DFT results

## Br2 I2 O3 W2 (P1, triclinic)
TM results
remark: doubtful: it includes the strain energy of another functional's geometry
energy relative to the composition-weighted average of W2O3I4 and W2O3Br4 in their C2/m forms: -1.687 meV atom⁻¹